DFT (LDA) gives CrPt$_2$ (Immm) (same cell size and shape as NbPt$_2$) a density of states N(E) averaged over approximately E$_F$ ± 0.2 eV of 1.304 states/eV per atom, an average electron speed at the Fermi level of 2.886 10⁵ m/s, a spin polarization P close to the Fermi level of 32.61 % and a highest spin moment of any atom of 1.033 μB. TM gives RbRuS$_2$ (C2/c) (P = 4.5 GPa) (remark: doubtful: the average over energy may be far from the value at the Fermi level itself, and can even change the other way) a density of states N(E) averaged over approximately E$_F$ ± 0.2 eV of 0.598 states/eV per atom. optPBE-vdW predicts that Al$_4$Co$_3$Ru (P4/mmm) has a density of states N(E) averaged over approximately E$_F$ ± 0.2 eV of 0.314 states/eV per atom. DFT-HSE06 predicts that Al$_3$NiPt$_2$ (P$\bar{4}$m2) has a density of states N(E) averaged over approximately E$_F$ ± 0.2 eV of 0.347 states/eV per atom. WC gives Mo$_7$Ni (P4/mmm) (same cell size and shape as TiMo$_7$) a density of states N(E) averaged over approximately E$_F$ ± 0.2 eV of 0.921 states/eV per atom. optB88-vdW gives MoN$_2$Nb (R$\bar{3}$m) a density of states N(E) averaged over approximately E$_F$ ± 0.2 eV of 0.704 states/eV per atom and an average electron speed at the Fermi level of 4.988 10⁵ m/s. DFT-PBEsol predicts that BaCo$_2$Si (P6$_3$/mmc) ((0001) plane strained biaxially by -3.6%, remaining dimensions unchanged) has a density of states N(E) averaged over approximately E$_F$ ± 0.2 eV of 1.141 states/eV per atom, a spin polarization P close to the Fermi level of -48.87 %, a highest spin moment of any atom of 0.425 μB, a magneto-crystalline anisotropy energy (MAE) per volume (positive values favour an easy axis) of -0.218 MJ/m³, an orbital moment m$_{orb}$ of the most strongly magnetic element of 0.017 μB and an elastic strain energy of 41.74 meV per atom. DFT-HSE06 gives Ni2Pd2Cu (Cmcm) (remark: doubtful: the cell isn't fully relaxed) a density of states N(E) averaged over approximately E$_F$ ± 0.2 eV of 0.241 states/eV per atom, a spin polarization P close to the Fermi level of -9.14 % and a highest spin moment of any atom of 1.003 μB. WC gives Ga$_5$Sn$_3$ (P4/mmm) a density of states N(E) averaged over approximately E$_F$ ± 0.2 eV of 0.464 states/eV per atom. OFR2 gives C$_5$NbTa$_3$ (Cm) a density of states N(E) averaged over approximately E$_F$ ± 0.2 eV of 0.377 states/eV per atom. DFT-HSE06 predicts that LiMoOP (Pmma) has a density of states N(E) averaged over approximately E$_F$ ± 0.2 eV of 0.283 states/eV per atom. WC gives BiNaO$_6$SnSr (F$\bar{4}$3m) (remark: doubtful) a density of states N(E) averaged over approximately E$_F$ ± 0.2 eV of 0.354 states/eV per atom. DFT-r2SCAN gives PdFe5B2 (Immm) a density of states N(E) averaged over approximately E$_F$ ± 0.2 eV of 0.508 states/eV per atom, a spin polarization P close to the Fermi level of -29.56 %, a shear modulus (VRH average) of 76.77 GPa, an E$_{VRH}$ of 202.3 GPa, a highest spin moment of any atom of 2.723 μB and a ν$_{VRH}$ of 0.318. DFT-PBEsol predicts that Zr4PbC2Se (P-6m2) has a density of states N(E) averaged over approximately E$_F$ ± 0.2 eV of 0.359 states/eV per atom. DFT-HSE06 predicts that Ga$_4$S$_4$SeTe (C2/m) (P = 3 GPa) has a density of states N(E) averaged over approximately E$_F$ ± 0.2 eV of 0.317 states/eV per atom. SOGGA predicts that Ca$_2$HgMgSb$_4$ (I$\bar{4}$m2) (remark: doubtful: the k-mesh, or the interpolation on it, may be too coarse) has a density of states N(E) averaged over approximately E$_F$ ± 0.2 eV of 0.172 states/eV per atom. DFT-HSE06 predicts that TaU$_2$ (I4/mmm) has a density of states N(E) averaged over approximately E$_F$ ± 0.2 eV of 1.515 states/eV per atom and an average electron speed at the Fermi level of 3.078 10⁵ m/s. MS-PBEl gives CrPd2Cu6 (C2/m) a density of states N(E) averaged over approximately E$_F$ ± 0.2 eV of 0.400 states/eV per atom, a spin polarization P close to the Fermi level of 15.57 % and a highest spin moment of any atom of 3.244 μB. DFT (LDA) gives Ag4InSn2Sb (I4/mmm) a density of states N(E) averaged over approximately E$_F$ ± 0.2 eV of 0.448 states/eV per atom. DFT-PBEsol gives CoRu$_3$ (Immm) (same cell size and shape as Fe$_3$Co) a density of states N(E) averaged over approximately E$_F$ ± 0.2 eV of 1.407 states/eV per atom, an average electron speed at the Fermi level of 2.606 10⁵ m/s, a spin polarization P close to the Fermi level of -36.61 % and a highest spin moment of any atom of 0.721 μB. DFT-r2SCAN gives Co$_2$Cu$_3$In$_5$ (P3m1) (P = 4 GPa) a density of states N(E) averaged over approximately E$_F$ ± 0.2 eV of 0.489 states/eV per atom, a spin polarization P close to the Fermi level of -29.86 % and a highest spin moment of any atom of 1.511 μB. DFT-PBEsol gives CoIn$_2$Sc$_3$ (P4/mmm) (P = 10 GPa) a density of states N(E) averaged over approximately E$_F$ ± 0.2 eV of 0.587 states/eV per atom, an orbital moment m$_{orb}$ of the most strongly magnetic element of 0.025 μB and a spin polarization P close to the Fermi level of -1.10 %. DFT-PBEsol gives molybdenum diphosphide (Cmc2$_1$) (P = 3 GPa) a density of states N(E) averaged over approximately E$_F$ ± 0.2 eV of 0.162 states/eV per atom. MS-B86bl gives Pd2Pb (P63/mmc) (+1% biaxial strain in the (0001) plane) (remark: doubtful: the average over energy may be far from the value at the Fermi level itself, and can even change the other way) a density of states N(E) averaged over approximately E$_F$ ± 0.2 eV of 0.490 states/eV per atom.